Simulation summary

Within PET-OMAD-S (machine-learned potential), cubic Ti3Hg [Pm-3m, cubic] is found to have a bulk modulus of 120 GPa.